Simulation summary

Crystal  System  Theory  Remark  Result
P at the [11̄0] Σ19 (116) symmetric tilt grain boundary in bcc Mo  site of lowest segregation energy, one solute atom per 0.61 nm²  r2SCAN meta-GGA  -  nearest Mo neighbour distance from the P solute 2.48 Å; atoms-in-molecules (AIM) charge of the P solute atom -1.20 e; volume of the Voronoi polyhedron around the P solute 13.5 Å^3
P at the Mo(110)/TaN(0001) coincidence interface with Ta-terminated WC-type TaN  site of lowest segregation energy, one solute atom per 1.05 nm², near-coincidence match of 15:14 surface cells, in-plane rotation 0.4°, misfit accommodated by straining TaN 1.4% and -0.7%  r2SCAN meta-GGA  an idealized interface, with no sites tried inside the TaN  nearest Mo neighbour distance from the P solute 2.59 Å; nearest Ta neighbour distance from the P solute 2.73 Å; atoms-in-molecules (AIM) charge of the P solute atom -1.11 e; volume of the Voronoi polyhedron around the P solute 15.7 Å^3